- WMo2C3 (space group Amm2): GGA-PBEsol near-Fermi-level density of states (DOS, window half-width ≈ 0.2 eV) 0.189 states/eV per atom, G_H 271.4 GPa, Hill-averaged Young's modulus 659.3 GPa, Drude ħω_p (rms average over x, y and z) 3.828 eV, direction-averaged resistivity scaling figure of merit (ρ_0λ) 19.04 10⁻¹⁶ Ω m², isotropic Poisson ratio (VRH) 0.214
- CdSrCs2Cl6 (space group Fm-3m, no. 225): PBEsol+D3(BJ) (remark: without LO-TO splitting) maximum zone-center phonon frequency (no LO-TO splitting) 301 cm^-1
- In3Al3P5Bi (space group Cm, no. 8): HSE average distance from the Bi site to its 4 nearest neighbors 2.686 Å
- MoTa4Ti (space group C2/m, no. 12), ε_[100] = -1.5%, uniaxial: r2SCAN+D3(BJ)-ATM+SOC near-Fermi-level density of states (DOS, window half-width ≈ 0.2 eV) 1.204 states/eV per atom, strain energy 2.151 meV/atom, σ_uniaxial (tensile > 0) -2.681 GPa
- AgY2Ga (space group Fm-3m, no. 225), in the MgY2Ag lattice: N12 near-Fermi-level density of states (DOS, window half-width ≈ 0.2 eV) 0.711 states/eV per atom, Fermi-surface average of v_F 2.788 10⁵ m/s
- AlBN2 (space group Pmc21), -3.6% biaxial strain in the (100) plane, other dimensions held: r²SCAN computed energy band gap 5.3 eV
- AlZn2Ba (space group R-3m, no. 166): HSE compression modulus 39 GPa
- VTi2C2 (space group R-3m, no. 166): r²SCAN out-of-plane (c-axis) ρλ product 13.75 10⁻¹⁶ Ω m²